First-principles data

Compound, Space group, System, expt., Theory, Remark, Result
(11-20) ZnK4As2 surface, "R-3m, rhombohedral", 14.2 Å thick film, -, RPBE, -, CBM depth below vacuum 2.30 eV
(001) rock-salt NbC surface, "Fm-3m, cubic", 9.0 Å thick film, -, GGA-PBE, -, average nearest-neighbor distance 2.142 Å; geometric slab thickness excluding atomic radii 6.779 Å; closest atom–atom distance 2.049 Å
NbIr2BiS8, -, atomically thin sheet, -, PBE0, doubtful, IP 6.68 eV
wurtzite CdTe, "P63mc, hexagonal", "point defect Cd_i^{0}, 36-site supercell, μ_Cd at the Cd-rich limit", -, GGA-PBEsol, -, E_form 1.34 eV
HfTa2Nb2C5, Imm2, "(010) surface, 4.5 Å film", -, GGA-PBEsol, "doubtful: the k-mesh, or the interpolation on it, may be too coarse", density of states within about 0.2 eV of the Fermi energy 0.366 states/eV per atom
(010) ordered Hf0.5Ti0.5Si surface, "P21/m, monoclinic", 7.4 Å thick film, -, GGA-PBE, -, density of states within about 0.2 eV of the Fermi energy 0.598 states/eV per atom
Re3As2S3, P-62m, -, -, GGA-PBE, -, density of states within about 0.4 eV of the Fermi energy 0.631 states/eV per atom
(001) Ta2TiSi6 surface, "C222, orthorhombic", 19.7 Å thick film, -, MACE-MPA-0 (machine-learned potential), -, surface energy σ 1.98 J/m^2
TaZrC2, "P4/mmm, tetragonal", -, -, LDA, doubtful: it includes the strain energy of another functional's geometry, ΔE_mix vs. Fm-3m ZrC and Fm-3m TaC -8.003 meV/atom
bromellite (BeO), -, "(10-10) surface, 4.7 Å thick film", BeO (P63mc): electron affinity = 1.5 eV, GGA-PBEsol, -, CBM depth below vacuum 1.47 eV
(100) Al2Ba3Si2 surface, "Immm, orthorhombic", 6.4 Å thick film, -, GGA-PBE, doubtful: it includes the strain energy of another functional's geometry, surface energy σ 0.75 J/m^2
ordered W0.5Mo0.5Te2, "P-6m2, hexagonal", "point defect Sb_Te (next to 3 W), substituted fraction x = 1/16", -, PBE+rVV10L, doubtful: it includes the strain energy of another functional's geometry, ΔE_sub 1.17 eV
SnGeSb4Se8, C2/m, "sheet, 2 layers", -, r²SCAN+rVV10, -, CBM depth below vacuum 4.94 eV
GaBP2, "P3m1, trigonal", "point defect B_P^{0} (next to 3 B and 1 Ga), cell size N_atoms = 36", -, GGA-PBEsol, doubtful, calculated maximum gap around the Fermi energy 0.351 eV; calculated HOMO-LUMO gap 0.000 eV
(100) D022 Al3Ti surface, "I4/mmm, tetragonal", 7.7 Å thick film, -, LDA, -, vacuum work function 4.42 eV
Pb6SeTe5, "P2/m, monoclinic", -, -, GGA-PBEsol, -, calculated maximum gap around the Fermi energy 0.393 eV; calculated HOMO-LUMO gap 0.393 eV
(0001) Ag surface, "R-3m, rhombohedral", 7.0 Å thick film, Ag (Fm-3m): mean surface energy = 1.14 J/m², GGA-PBE, doubtful: it includes the strain energy of another functional's geometry, surface energy σ 0.74 J/m^2
ordered AlS0.5Se0.5, "P-6m2, hexagonal", -, -, r²SCAN+D4, -, bulk elastic modulus 31 GPa
(11-20) ordered Hg0.25Mg0.75S0.5Se0.5 surface, "P3m1, trigonal", 4.1 Å thick film, -, MACE-MPA-0 (machine-learned potential), -, surface energy σ 0.23 J/m^2
MoSTe, P-3m1, "sheet, 4 layers", -, HSE06@PBE, -, CBM depth below vacuum 4.76 eV
(10-10) wurtzite AlN surface, -, 10.8 Å thick film, -, GGA-PBE, -, surface energy σ 2.12 J/m^2
HfZrSe2Te2, P2/m, -, -, r²SCAN+D3(BJ), -, unit cell dimension a 6.580 Å; cell length b 3.873 Å; cell length c 6.691 Å; calculated density 6.659 g cm⁻³; average nearest-neighbor distance 2.744 Å; interaxial angle β in the conventional cell 93.03 deg
(110) CsCl-type MgAu surface, -, 13.8 Å thick film, -, GGA-PBEsol, -, average nearest-neighbor distance 2.790 Å; geometric slab thickness excluding atomic radii 11.63 Å; closest atom–atom distance 2.737 Å
ordered PbMo0.5W0.5O4, "I-4, tetragonal", -, -, GGA-PBE, -, directionally averaged hole effective mass (harmonic mean) 1.277 m₀
CsCl-type AlNi, -, "point defect Ga_Al, substituted fraction x = 1/16", -, optB88-vdW, -, density of states within about 0.4 eV of the Fermi energy 0.437 states/eV per atom
MgO, I4/mmm, "N substituting for O, under +0.8% of biaxial strain in the (001) plane, 1 in 27", -, GGA-PBE, -, total spin moment m_s of the cell 1 μ_B; maximum local spin moment 0.534 μ_B
YScN2, C2/m, -, -, PET-OMat-S+D3(BJ) (machine-learned potential), -, formation energy from the elements -1.97 eV/atom
ordered CdTe0.5Se0.5, "P4/mmm, tetragonal", -, -, GGA-PBEsol, -, ΔE_mix vs. Fm-3m CdTe and Fm-3m CdSe 34.23 meV/atom
(110) W4Nb surface, "I4/mmm, tetragonal", 9.0 Å thick film, -, GGA-PBEsol, -, vacuum work function 4.77 eV
ordered Mg0.2Zn0.8Se, "Cm, monoclinic", -, -, GGA-PBEsol, -, electron band mass 0.11 m₀
NbTa2Ge6, "C222, orthorhombic", -, -, r²SCAN+rVV10, doubtful: it includes the strain energy of another functional's geometry, ΔE_mix vs. P6222 TaGe2 and P6222 NbGe2 -0.669 meV/atom
CdBiS2Cl, Pnma, "(001) surface, 18.8 Å film", -, HSE06@PBE, -, IP 5.63 eV